Simulation summary

Crystal; Space group; Functional; Density of states N(E) averaged over approximately EF ± 0.4 eV [states/eV per atom]
Rh₃Ni₂; I4/mmm, tetragonal; r2SCAN+SOC; 1.585